When substitutional Sn on the Bi site in Bi1 P1 Sc2 (space group #194) (1 in 8) is calculated with OFR2 (remark: doubtful: it includes the strain energy of another functional's geometry), the substitution energy is 0.41 eV. When substitutional Ba on the Ca site in calcium thallium oxide (CaTl2O4) (space group #63) (1 in 6) is calculated with rev-vdW-DF2 (remark: doubtful: it includes the strain energy of another functional's geometry), the substitution energy is 0.92 eV. We ran r2SCAN on a neutral Na-on-Ta antisite (site 1 of 2) in NaSr2Ta3O9 (space group P-3m1) (45-atom cell) (remark: doubtful: the average over energy may be far from the value at the Fermi level itself, and can even change the other way) and found that its near-Fermi-level density of states (DOS, window half-width ≈ 0.4 eV) is 0.125 states/eV per atom. When ordered SnS0.5Se1.5 (space group #8) is calculated with PBEsol+D3, the computed minimum vertical band gap is 0.877 eV. We ran PBEsol on a (001)-oriented surface of intermetallic MgAu6Zn5 (space group #71) (6.6 Å film) and found that its near-Fermi-level density of states (DOS, window half-width ≈ 0.2 eV) is 0.402 states/eV per atom. When AsPN2F4 (space group Cm) is calculated with LDA, the formation energy from the elements is -1.54 eV/atom. We ran r2SCAN on Na substituting for Ru in RuO2 (space group P42/mnm) (1 in 8) and found that its near-Fermi-level density of states (DOS, window half-width ≈ 0.4 eV) is 0.533 states/eV per atom. We ran WC on intermetallic YAgSn (space group #186) and found that its computed bandgap energy is 0.00 eV. We ran LDA on a neutral vacancy on the N sublattice (site 4 of 6) in scandium indium aluminum nitride (Sc4InAlN6) (space group #25) (48-atom cell) (remark: doubtful) and found that its computed largest spacing between adjacent energy levels near the Fermi level is 0.411 eV. We ran MACE-MPA-0 (machine-learned potential) on yttrium nickel selenide (Y5NiSe4) (space group #87) (remark: without LO-TO splitting) and found that its highest optical phonon frequency at Γ is 179 cm^-1. When a sheet of RuTlOCl4 (space group C2/m) (2 layers) is calculated with HSE06, the computed bandgap energy is 0.00 eV. When a (11-20)-oriented surface of rubidium lithium cobalt chloride (Rb2LiCoCl6) (space group #164) (13.7 Å film) is calculated with r2SCAN, the electron affinity (EA) is 4.96 eV. We ran r2SCAN on Li substituting for Cu in La2Ni3CuAs4 (space group P-4m2) (1 in 4) and found that its lattice parameter a is 4.277 angstrom, its lattice parameter c is 9.484 angstrom, its ⟨d_NN⟩ (dopant site, 4-fold coordination) is 2.506 angstrom and its change in cell volume per atom is 0.269 %. When magnesium indium selenide (space group #82) is calculated with r2SCAN, the computed largest spacing between adjacent energy levels near the Fermi level is 1.894 eV and the computed E_gap (HOMO-LUMO) is 1.894 eV. When Al1 O6 Pb1 Sn1 Ti1 (space group #6) is calculated with MACE-MPA-0 (machine-learned potential) (remark: doubtful: it relaxed to a cell whose proportions differ from the given one's by over 8%), the isotropic shear modulus μ (Hill approximation) is 40.61 GPa, the polycrystalline Young's modulus (Hill) is 102.5 GPa, the ω_max(Γ) of the simulation cell is 793.8 cm^-1, the ΔE_mix vs. Amm2 PbTi2SnO6 and Amm2 PbAl2SnO6 is 40.87 meV atom⁻¹, the ν (Hill average) is 0.262 and the longitudinal wave velocity of the polycrystalline aggregate is 4.479 km/s. We ran r2SCAN+D3(BJ)-ATM on a (100)-oriented surface of C2 Nb1 Si1 (space group #31) (4.8 Å film) and found that its work function φ is 4.33 eV.